Simulation summary

r²SCAN gives the neutral carbon vacancy (site 2 of 3) in C3 Ge4 Si5 in P3m1 (36-atom supercell) an electronic DOS in a window of about ±0.4 eV centered on the Fermi energy of 0.227 states/eV per atom. HSE06 predicts that neutral antisite phosphorus on the indium sublattice (next to 3 P and 1 Sb) in Ga1 In2 P1 Sb2 in P3m1 (24-atom supercell) has a calculated highest occupied to lowest unoccupied eigenvalue gap of 0.090 eV. HSE06 gives the (100) La3 Ni1 Pt3 surface in Imm2 (10.1-Å-thick slab) a calculated electronic band gap of 0.00 eV. r²SCAN predicts that the neutral niobium vacancy in Co5 Mo1 Nb1 W1 in Amm2 (32-atom supercell) has an electronic DOS in a window of about ±0.4 eV centered on the Fermi energy of 0.910 states/eV per atom, a DOS spin polarization near EF of -23.55 %, a net spin magnetization integrated over the cell of 20.54 Bohr magnetons and a max. atomic spin moment ms of 1.623 Bohr magnetons. SevenNet-l3i5 (machine-learned potential) predicts that Ge1 O8 Si2 Zn2 in C2/m has an incompressibility of 77 GPa. r²SCAN gives TiNbMo5 in Fmm2 a volume of 16.1 Å³/atom. r²SCAN+SOC gives the (001) surface of TiTaSn in I4/mmm (21.9 Å film) (remark: doubtful: it includes the strain energy of another functional's geometry) a γ_surf of 0.90 J m-2. r²SCAN+D3(BJ)-ATM predicts that chalcopyrite AgAlS2 in I-42d has a calculated largest energy gap near the Fermi level of 2.505 eV and a calculated highest occupied to lowest unoccupied eigenvalue gap of 2.505 eV. When it is measured, the band gap is 3.13 eV (chalcopyrite). r²SCAN+rVV10 predicts that a neutral Ni interstitial in PdNiIn4 in Fmmm (24-atom cell) has an electronic DOS in a window of about ±0.4 eV centered on the Fermi energy of 0.417 states/eV per atom. HSEsol gives the (110) Fe2 Ni1 Pt3 surface in P4/mmm (7.6-Å-thick slab) (remark: doubtful: it includes the strain energy of another functional's geometry) a γ_surf of 2.23 J m-2. r²SCAN gives Cu2 Hf3 Pt1 Zn3 in P-62m a lattice constant a of 6.842 Å, a unit cell dimension c of 3.595 Å, a volumetric mass density of 12.01 g cm⁻³, a nearest-neighbor distance averaged over all atoms of 2.605 Å and a minimum interatomic distance of 2.521 Å. PET-OMat-S (machine-learned potential) predicts that ZrNbMoIr in F-43m has an arithmetic mean of the Voigt and Reuss shear moduli of 88.77 GPa, a Hill-averaged Young's modulus of 232.5 GPa, an elastic stiffness c11 of 357.1 GPa, an elastic stiffness c12 of 127.0 GPa, an elastic stiffness c44 of 74.57 GPa and a ν (Hill average) of 0.310. r²SCAN gives the (100) surface of Zr2ZnAl in I4/mmm (6.4 Å film) a work function of 3.70 eV. HSE06 gives Ni1 Ti3 in P4/mmm an electronic DOS in a window of about ±0.4 eV centered on the Fermi energy of 0.833 states/eV per atom. r²SCAN gives the (010) Ge1 Rh1 Zr1 surface in Pnma (6.0-Å-thick slab) (remark: doubtful: the cells may differ in a second way, such as a distortion that only some of them made, so their differences needn't come from the stated change) a work function of 4.28 eV. rVV10 predicts that h-W2N3 has an electronic DOS in a window of about ±0.4 eV centered on the Fermi energy of 0.403 states/eV per atom. HSE06+BSE predicts that As2 Ba1 Hf1 O8 in C2/m has an exciton binding energy (lowest direct state) of 1.250 eV, an excitation energy of the lowest-lying bright excitonic state of 4.902 eV and a n_BSE(589 nm) of 1.842. HISS gives η-Fe5Si3 an electronic DOS in a window of about ±0.4 eV centered on the Fermi energy of 0.191 states/eV per atom, a DOS spin polarization near EF of -9.72 % and a max. atomic spin moment ms of 2.623 Bohr magnetons. In the lab, Fe5Si3 (P63/mcm) shows an ordered moment of 1.55 μB (Mn5Si3 type, for Fe, other of two inequivalent Fe sites). HSE06 predicts that Cd1 Hg1 Te2 in I-42d has a lattice constant a of 6.561 Å, a unit cell dimension c of 13.13 Å, a volumetric mass density of 6.675 g cm⁻³, a nearest-neighbor distance averaged over all atoms of 2.842 Å and a minimum interatomic distance of 2.842 Å. rev-vdW-DF2 predicts that a two-dimensional (2D) nanosheet of Ir1 P1 S3 Se1 in C2/m (1 layer thick) has an electron affinity (EA) of 4.33 eV. r²SCAN+rVV10+SOC predicts that the (010) surface of CaYCuTe3 in P21/m (6.3 Å film) has an IP of 4.29 eV. r²SCAN gives Co1 Ta8 in I4/mmm an electronic DOS in a window of about ±0.4 eV centered on the Fermi energy of 0.946 states/eV per atom. PBEsol predicts that the (101) Ag1 La2 Ni2 surface in P4/mbm (8.5-Å-thick slab) has a γ_surf of 1.10 J m-2. PBEsol predicts that lead substituting for copper in Cu1 Pt7 in Fm-3m (1-in-4 replacement) has an electronic DOS in a window of about ±0.4 eV centered on the Fermi energy of 1.102 states/eV per atom.